Simulation summary

At the HSE06 level, CsBiMo2O8 (P-3) shows a computed energy band gap of 4.7 eV.
At the HSE06 level, Ru2InO6 (P-3m1, No. 164) shows a computed energy band gap of 0.6 eV.